Simulation summary

At the r2SCAN shifted to the HSE06 gap level, monoclinic Hf2ON2 (P2/c, No. 13) shows an index of refraction at 39° to the a-axis for a wavelength of 589 nm of 2.56, a refractive index for 589 nm light polarised parallel to the b-axis of 2.75 and a refractive index (589 nm, 44° from c) of 2.75.